diamond (carbon), Ni<sub>i</sub>, uncharged defects, concentration 1×10^20 cm^-3 / r²SCAN + T-matrix and Boltzmann transport (remark: this method missed its lab check) / lattice thermal conductivity at 300 K (free paths limited by boundaries to 20 nm): 57.9 W/(m K) / lattice thermal conductivity at 300 K (free paths limited by boundaries to 100 nm): 140 W/(m K) / lattice thermal conductivity at 300 K (free paths limited by boundaries to 1000 nm): 233 W/(m K)
Pca2₁ Hf<sub>0.5</sub>Zr<sub>0.5</sub>O<sub>2</sub> with 6.25% Sm on cation sites, compensated by vacancies on 1.56% of O sites, σ = 0, Hf<sub>15</sub>Zr<sub>15</sub>Sm<sub>2</sub>O<sub>63</sub> SQS (one configuration), monodomain, direction 1 = longest axis, direction 3 = +P defined from the fluorite structure / HSE06 (remark: not checked against measurements) / elastic constant C11: 341 GPa / elastic constant C22: 387 GPa / elastic constant C33: 385 GPa / elastic constant C23: 126 GPa / elastic constant C13: 102 GPa / elastic constant C12: 133 GPa